Simulation summary

compound; system; theory; result
gaseous FeH(CO)⁻; triplet, anion of: carbonylhydridoiron; ωB97X-D3(BJ); "distance between the iron and hydrogen atoms 1.661 angstrom; distance between the iron and carbon atoms 1.737 angstrom; carbon–iron–hydrogen angle 180 deg"
gaseous FeH(CO)2⁻; triplet, anion of: dicarbonylhydridoiron; ωB97X-D3(BJ); "distance between the iron and hydrogen atoms 1.694 angstrom; Fe–C distance (center to ligand) 1.811 angstrom; C–Fe–C angle 94 deg; carbon–iron–hydrogen angle 133 deg"